| compound | space group | system | theory | remark | result |
|---|---|---|---|---|---|
| CH₃C(CH₃)NH(ads) on HfN(100) with Hf/N termination | - | - | detailed balance with unit sticking on r2SCAN+rVV10//rev-vdW-DF2 | the same calculation in rev-vdW-DF2 missed its lab check on binding energies | log10 of the thermal desorption rate constant k_des in s⁻¹ at 200 °C -5.8; log10 of the thermal desorption rate constant k_des in s⁻¹ at 300 °C -1.7; log10 of the thermal desorption rate constant k_des in s⁻¹ at 400 °C 1.2 |
| amorphous indium zinc oxide with an atomic In:Zn ratio of 1:5 | - | O atom (bonded to 1 In and 3 Zn; 3.36 Å from the defect) at an O vacancy holding two H (charge +2; as one H on metal and a hydroxyl; the missing O was bonded to 2 In and 2 Zn; nearest metals Zn at 1.9 Å, Zn at 1.9 Å, In at 2.6 Å, In at 2.9 Å and Zn at 3.3 Å) | r2SCAN | such values missed their lab check; a learned potential made the glass | NQCC C_Q for ¹⁷O -1.94 MHz; quadrupole asymmetry parameter η 0.59 |
| freestanding (011)-oriented ZrO₂ thin film 10 cation layers thick, cut from the ferroelectric orthorhombic Pca2_1 phase | - | polar axis c, bare | r2SCAN+rVV10 | not checked against measurements; it may have no barrier to the lower form; only metastable | polar displacement at the film center normalized to the bulk value (along the bulk polar direction) 63 %; magnitude of the in-plane relative cation–anion displacement in the middle of the slab 0.193 Å; relative cation–anion displacement at the centre of the film (positive for cations shifted towards the positive surface) 0.066 Å |
| Nb-substituted perovskite KTaO₃ (1 Nb on Ta sites per 8 formula units) | - | stress-free, space group R3m, pseudocubic axes a ≤ b ≤ c | PBEsol on r2SCAN+rVV10 geometries | not checked against measurements | ⟨Z*aa⟩ of K 1.15 e; average Born effective charge of K along the b axis 1.15 e; mean potassium Born dynamical charge along c 1.15 e; ⟨Z*aa⟩ of Ta 8.78 e; average Born effective charge of Ta along the b axis 8.78 e; mean tantalum Born dynamical charge along c 8.78 e |
| gas-phase adduct of Ru(CO)₃ with HF preceding oxidative addition to form RuHF(CO)₃ | - | singlet | ωB97M-V//ωB97X-D3(BJ) | not checked against measurements | ΔH_298 with respect to the isolated reactants -50.2 kJ mol⁻¹ |
| clean Al(111) | - | ordered monolayer of the amine C18H39N (R-NH2 → RNH2*, R = octadecyl), 4.84 molecules per nm², 1 per cell | rev-vdW-DF2 | not checked against measurements; a thicker slab binds a little more weakly | average reaction energy per adsorbate (uncoated surface and gas as reference, negative = favourable) -2.03 eV; area-normalised energy of reaction between the uncoated substrate and the vapour (negative when exothermic) -9.8 eV/nm² |
| beta-gallium(III) oxide | C2/m | Ga interstitial neighboring a S dopant on an O site, in its lowest form at each charge | HSE06 | not checked against measurements | change in defect formation energy at -1.5% volumetric strain under hydrostatic deformation, charge state +1, Fermi level at the VBM 565 meV; change in defect formation energy at +1.5% volumetric strain under hydrostatic deformation, charge state +1, Fermi level at the VBM -554 meV; change in defect formation energy at -2% biaxial strain in the (001) plane for charge state +1, with the Fermi level at the VBM 811 meV; change in defect formation energy at +2% biaxial strain in the (001) plane for charge state +1, with the Fermi level at the VBM -755 meV; change in defect formation energy at -1% strain under uniaxial stress along [100], charge state +1, Fermi level at the VBM 76 meV; change in defect formation energy at +1% strain under uniaxial stress along [100], charge state +1, Fermi level at the VBM -80 meV |
| amorphous InGaZnO₄ slab bearing 6.9 OH per square nanometer of surface | - | band of the rock of CH2 bonded to C and N (mixed with the rock of CH3 bonded to C; the lower in wavenumber of 2 such; 2 modes per cell) at the reacting site before the step O-H* + O-SiH2(NEt2)* → (O)2SiH2* + HNEt2 (earlier: SiH2(NEt2)2 binds at O-H and loses NEt2 as HNEt2), 1.2 nm² cell | PBEsol | not checked against measurements; one small patch, and a learned potential made the glass | infrared intensity per cell for polarization perpendicular to the surface 4.1 km/mol |
| RhAl (rhodium aluminide) | Pm3̄m | Co dopant on a Rh site, rich limits set by the pure elements or spontaneous vacancies, ignoring other compounds | optB86b-vdW on r2SCAN geometries | not checked against measurements | solution energy of Co under Rh-rich conditions, relative to bulk Co 0.99 eV; solution energy of Co under Al-rich conditions, relative to bulk Co -0.74 eV |
| Na-In co-doped wurtzite ZnO with 4.17% Na and 4.17% In on the cation sites | - | stress-free, one quasi-random Zn44Na2In2O48 cell, uniform polarization reversal through the layered hexagonal structure | r2SCAN | the same calculation in r2SCAN+rVV10 missed its lab check; real films switch at far lower fields | intrinsic coercive field from the maximum slope of the switching path, forward 15.4 MV/cm; backward intrinsic coercive field (maximum-slope estimate from the switching path) 15.0 MV/cm |
| Ta₂N (ditantalum nitride) | P3̄1m | Ir at an interstitial site | optB86b-vdW on r2SCAN geometries | not checked against measurements; a lower, disordered structure isn't counted | solution energy of Ir relative to bulk Ir 6.32 eV |
| Ca-substituted polar orthorhombic Hf₀.₂₅Zr₀.₇₅O₂ with Ca on 6.25% of cation sites and 3.12% of the O sites vacant to compensate it | - | stress-free, one quasi-random Zr23Hf7Ca2O62 cell, single domain, axis 1 the long one and 3 along the polarization as counted from fluorite | HSE06 | not checked against measurements | elastic constant C11 329 GPa; elastic constant C22 374 GPa; elastic constant C33 380 GPa; elastic constant C23 127 GPa; elastic constant C13 103 GPa; elastic constant C12 131 GPa |